Computed values

Crystal; Space group; System; Functional; Remark; Result; experiment
GeSnO₃; Amm2; -; GGA-PBEsol; doubtful: it includes the strain energy of another functional's geometry; formation energy -1.3 eV per atom; -
violarite (FeNi₂S₄); Fd3̄m; -; LDA; -; density of states within about 0.4 eV of the Fermi level 0.517 states/eV per atom; -
LiBrF6; R-3; -; GGA-PBEsol; doubtful; hole mass (harmonic mean over directions) 6.438 m_e; -
O3-NaCrO2; R-3m; -; PBE+U; not the ground state; largest spin moment on one atom 2.900 μB; -
Co3GeSi2; Cmmm; -1% biaxial strain in the (010) plane; GGA-PBEsol; -; "density of states within about 0.2 eV of the Fermi level 0.820 states/eV per atom; spin polarisation near the Fermi level -41.30 %; largest spin moment on one atom 0.464 μB; energy relative to the unstrained cell 1.562 meV/atom; mean in-plane stress, positive in tension -2.312 GPa"; -
tantalum arsenide; F4̄3m; -; GGA-PBEsol; -; "density of states within about 0.2 eV of the Fermi level 1.121 states/eV per atom; mean Fermi velocity 2.897 10⁵ m/s; energy relative to the I41md structure 1184 meV/atom"; -
Sb₂SeTe₂; -; 2D slab, strained +2.4% along both in-plane axes; HSE06@PBE; doubtful; ionization potential 5.3 eV; -
L10 VIr; -; -; r²SCAN; -; lowest optical phonon at the zone centre (negative if imaginary) 175.7 cm⁻¹; -
germania; Cc; -; vdW-DF-cx; -; calculated smallest direct gap 3.077 eV; GeO2 (rutile, P42/mnm): optical gap = 5.35 eV (direct-allowed transition)
Cd₂PI; R3m; -1.5% isotropic strain within the (0001) plane; PET-OMat-S+D3(BJ) (machine-learned potential); -; "energy relative to the unstrained cell 4.258 meV/atom; mean in-plane stress, positive in tension -1.487 GPa"; -
15R-silicon carbide; -; +1% isotropic strain within the (0001) plane; r²SCAN; -; "hole mass (harmonic mean over directions) 0.588 m_e; energy relative to the unstrained cell 3.932 meV/atom; mean in-plane stress, positive in tension 5.981 GPa"; unstrained SiC (6H, P63mc): hole mass = 1 m_e
perovskite calcium manganite; Pnma; FM; GGA-PBEsol; -; largest spin moment on one atom 2.634 μB; CaMnO3 (orthorhombic perovskite, Pnma): ordered moment = 2.75 μB (for Mn)
Zr₅HfN₆; Pmmm; -; PET-OMat-S (machine-learned potential); -; lowest optical phonon at the zone centre (negative if imaginary) 101.1 cm⁻¹; -
Al2B3N5; C2; +1.5% biaxial strain in the (001) plane; PET-OMAD-S (machine-learned potential); -; "energy relative to the unstrained cell 5.861 meV/atom; mean in-plane stress, positive in tension 8.186 GPa"; -
CdSe; Fm-3m; -; LAK; -; energy relative to the zinc blende structure 170.2 meV/atom; -
ZrSSe; -; 2D slab; BLYP+SOC; doubtful; ionization potential 5.5 eV; -
MgSn₂ZnO₄; Imm2; at 3 gigapascals; rev-vdW-DF2; -; calculated smallest direct gap 1.579 eV; -
Sr₂ZrRuO₆; P4/mmm; uniaxial strain ε = -0.5% along [001]; SevenNet-l3i5 (machine-learned potential); -; volume 14 Å³ per atom; -
Lu₂ScAlO₆; I4/m; at 4 gigapascals; PET-OMAD-S (machine-learned potential); -; volume 11 Å³ per atom; -
In₂Ga₂SSe₃; P3m1; -1% isotropic strain within the (0001) plane; HSE06@PBE; -; calculated band gap 1.5 eV; -
Ni₄Ag₃Sn₁₁; Amm2; -; GGA-PBE; -; volume 21 Å³ per atom; -
MgZnTe2; R3m; -; LDA; -; formation energy -0.6 eV per atom; -
CrMoN₂; Pmm2; -; MACE-MPA-0 (machine-learned potential); without LO-TO splitting; highest zone-center phonon frequency 536 cm⁻¹; -
Hg₄S₂SeTe; P3m1; -; MACE-MPA-0 (machine-learned potential); -; formation energy -0.1 eV per atom; -
ZnIn₂SiO₆; I4/m; -; LDA; doubtful; hole mass (harmonic mean over directions) 1.365 m_e; -
α-quartz SiO2; P3221; -; LDA; doubtful; hole mass (harmonic mean over directions) 3.131 m_e; -
YPd₃Ge; P4mm; +2% isotropic strain within the (001) plane; GGA-PBEsol; -; strain normal to the (001) plane -2.157 %; -
Sr₃CoO₄F; I4/mcm; -; PBE+U; -; "lattice constant a 6.833 Å; lattice constant c 11.50 Å"; -
iron(III) bromide; R3̄; -; r2SCAN+rVV10; -; net magnetic moment 0.0 μB per atom; -
Sc3AlN4; C2/m; -; GGA-PBEsol; -; calculated smallest direct gap 0.221 eV; -
Sr₂HfTiO₆; I4/m; -; GGA-PBE; -; volume 13 Å³ per atom; -
PtBiTe; P213; -; GGA-PBE; -; density of states within about 0.4 eV of the Fermi level 0.462 states/eV per atom; -